Calculated properties

| crystal | space group | case | theory | remark | substitution energy E_sub [eV] |
|---|---|---|---|---|---|
| rhombohedral ordered Ge0.125Si0.875 | #160 | Sb substitutional on Si (Sb_Si) (site 12 of 14), substitution level 1/42 | MACE-MPA-0 (machine-learned potential) | - | 0.56 |
| monoclinic Hf4Ca4O11 | #6 | Nb substitutional on Hf (Nb_Hf) (6-fold site), substitution level 1/8 | DFT (PBEsol) | doubtful: two programs disagree under PBEsol | 3.07 |
| orthorhombic Al8Cu2IrRu | #21 | Ga substitutional on Al (Ga_Al) (next to 11 Al, 2 Cu, 1 Ir and 1 Ru), substitution level 1/24 | HSE06 hybrid DFT | - | 0.27 |
| monoclinic Hg4Cd3Te7 | #8 | Ag substitutional on Hg (Ag_Hg) (site 2 of 4), substitution level 1/8 | mBEEF | doubtful: it includes the strain energy of another functional's geometry | 0.49 |
| CeRh2Si2 | I4/mmm | Ir substituting for Rh, 1 in 10 | MACE-MPA-0 (machine-learned potential) | - | 0.05 |
| orthorhombic SnHgAg2Se4 | #31 | Mo substitutional on Ag (Mo_Ag), substitution level 1/8 | TM | doubtful: it includes the strain energy of another functional's geometry | 1.38 |
| Y3IrPd2Al3 | P31m | Au substituting for Pd, 1 in 6 | PET-MAD-S 1.6 (machine-learned potential) | - | 0.02 |
| triclinic Ga3In5Se4S4 | #1 | Br substitutional on Se (Br_Se) (site 2 of 4), substitution level 1/8 | SevenNet-0 (machine-learned potential) | doubtful: it includes the strain energy of another functional's geometry | -0.04 |
| tetragonal Al6CoLa | #123 | Zn substitutional on Al (Zn_Al) (5-fold site), substitution level 1/24 | DFT (PBEsol) | - | -0.23 |
| orthorhombic BiSn5Sb4 | #69 | Si substitutional on Sn (Si_Sn) (next to 1 Bi and 5 Sb), substitution level 1/15 | PET-MAD-S 1.6 (machine-learned potential) | doubtful: it relaxed to a cell whose proportions differ from the given one's by over 8% | 0.29 |
| trigonal AlTaTi2C2 | #164 | P substitutional on C (P_C) (next to 3 Ta and 3 Ti), substitution level 1/16 | HSE06 hybrid DFT | doubtful | 1.93 |
| La5Ni2Sb | Fmmm | Bi substituting for Sb, 1 in 4 | PET-OMat-S (machine-learned potential) | - | 0.56 |
| monoclinic Al4Ag | #12 | Si substitutional on Al (Si_Al), substitution level 1/24 | SevenNet-l3i5 (machine-learned potential) | doubtful: it relaxed to a cell whose proportions differ from the given one's by over 8% | 0.37 |
| tetragonal TiSn2O4 | #135 | Lu substitutional on Ti (Lu_Ti), substitution level 1/4 | BLYP | doubtful: it includes the strain energy of another functional's geometry | 0.36 |
| trigonal TiNb2SiC4 | #156 | vanadium substitutional on Nb (site 2 of 2), substitution level 1/8 | HSE06 hybrid DFT | doubtful: it includes the strain energy of another functional's geometry | -0.14 |
| monoclinic AgAuC4N4 | #13 | Se substitutional on N (Se_N) (site 2 of 2), substitution level 1/16 | DFT (PBEsol) | - | 2.08 |
| rhombohedral ZrSc2N2 | #166 | Hf substitutional on Sc (Hf_Sc), substitution level 1/14 | DFT (PBEsol) | - | 0.37 |
| orthorhombic Pt4ScMgSi2 | #38 | Cu substitutional on Pt (Cu_Pt) (site 2 of 2), substitution level 1/12 | PET-MAD-S 1.6 (machine-learned potential) | - | 1.18 |
| tetragonal SnRh2Y | #139 | Al substitutional on Sn (Al_Sn), substitution level 1/8 | r2SCAN meta-GGA | - | -0.32 |
| monoclinic FeV4Ge3 | #15 | Os substitutional on Fe (Os_Fe), substitution level 1/4 | r2SCAN meta-GGA | doubtful: the cells may be in different spin or electronic states, so their differences needn't come from the stated change | 0.25 |
| Rb3NiO2 | P42/mnm | Co substituting for Ni, 1 in 4 | DFT (PBEsol) | - | -0.15 |
| trigonal Ag2PdY3 | #164 | Pt substitutional on Pd (Pt_Pd), substitution level 1/6 | optPBE-vdW | doubtful: it includes the strain energy of another functional's geometry | -0.87 |
| tetradymite-type Sb2SeTe2 | - | Ge substitutional on Te (Ge_Te), substitution level 1/14 | r²SCAN+D3(BJ) | - | 1.56 |
| tetragonal Zn4FeSc5 | #123 | Al substitutional on Zn (Al_Zn) (next to 8 Sc and 6 Zn), substitution level 1/16 | MACE-MPA-0 (machine-learned potential) | - | -0.16 |
| AlTa3C2 MAX phase | - | Zr substitutional on Ta (Zr_Ta) (3-fold site), substitution level 1/24 | DFT (PBEsol) | - | -0.30 |
| B5P2As2Sb | Imm2 | C substituting for B (next to 2 As and 2 Sb), 1 in 25 | DFT (PBEsol) | doubtful | 2.22 |
| CoPt3 | Pm-3m | Ti substituting for Co, 1 in 8 | MACE-MPA-0 (machine-learned potential) | - | -3.19 |
| V5RuSi2 | P-4m2 | Ge substituting for Si, 1 in 8 | PET-OMAD-S (machine-learned potential) | - | 0.62 |
| ZnIn2Se4 | - | Li substituting for Zn in a sheet, 1 in 4 | r2SCAN meta-GGA | - | 0.50 |
| monoclinic AlSc3Y2N6 | #5 | Cd substitutional on Sc (Cd_Sc) (site 2 of 3), substitution level 1/9 | HSE06 hybrid DFT | doubtful: it includes the strain energy of another functional's geometry | 6.53 |
| γ-GaSe | - | Mo substitutional on Ga (Mo_Ga) (site 2 of 2), substitution level 1/14 | r²SCAN+D3(BJ) | - | 3.10 |
| hexagonal Zr5Ge3 | #193 | Mn substitutional on Zr (Mn_Zr) (8-fold site), substitution level 1/20 | HSE06 hybrid DFT | - | 1.38 |